Calculated properties

AlO$_{6}$Sb$_{2}$Sc (R3m) by SCAN0 (remark: doubtful: it includes the strain energy of another functional's geometry) → energy relative to the composition-weighted average of SbAlO$_{3}$ and SbScO$_{3}$ in their R3m forms 17.17 meV/atom